Q: What does DFT (r2SCAN) give for cadmium substituting for indium (Cd_In) (site 1 of 6) in In3PAsSb [Pm] (8.33% Cd)?
A: The theoretical gap between filled and empty levels is 0.000 eV.

Task: estimate the hybrid DFT (HSE06) result for bismuth substituting for barium (Bi_Ba) in Ba2LaTaO6 [R-3] (1 in 6).
Answer: substitution energy 6.07 eV

Task: estimate the DFT (PBEsol) result for CuAgSn2Zn2Mn2Se8 [C2].
Answer: magnetic moment 0.53 μB per atom

Q: What does DFT (r2SCAN) give for zinc substituting for gallium (Zn_Ga) in Ca5Ga2Al [Fmmm] (1 in 8)?
A: The substitution energy is 0.70 eV.

Q: What does DFT (PBEsol) give for a (100)-oriented Ca2Cu2Ga surface [Immm] (6.3 Å film)?
A: The surface energy is 0.97 J/m².

Task: estimate the optB88-vdW result for Ti4Nb4Mo4CoCu3 [P-43m].
Answer: density of states within about 0.4 eV of the Fermi level 0.910 states/eV per atom

Task: estimate the SOGGA result for a neutral Ga vacancy in La5GaAl2 [I4/mcm] (32-atom cell, from the pure elements) (remark: doubtful: it includes the strain energy of another functional's geometry).
Answer: formation energy 1.99 eV

Task: estimate the r2SCAN+rVV10 result for the (10-10) surface of Ti3Co2Cu3 [P-62m] (11.2 Å film).
Answer: density of states within about 0.2 eV of the Fermi level 0.833 states/eV per atom

Q: What does BEEF-vdW give for Co2Ni2Cu3 [C2/m]?
A: The magnetic moment is 0.63 μB per atom.

Q: What does DFT (PBEsol) give for a (110)-oriented Cs2MnBr6 surface [Fm-3m] (11.2 Å film)?
A: The surface energy is 0.11 J/m².

Q: What does DFT (r2SCAN) give for bismuth substituting for sulfur (Bi_S) in CuIn3P2S2 [P-4m2] (1 in 8)?
A: The lattice constant a is 4.107 Å, the lattice constant c is 11.42 Å, the mean distance from the doped site to its 4 nearest neighbours is 2.748 Å and the change in volume per atom is 2.687 %.

Q: What does DFT (PBEsol) give for a (100)-oriented aluminum orthoniobate surface [I41md] (9.7 Å film)?
A: The surface energy is 1.00 J/m².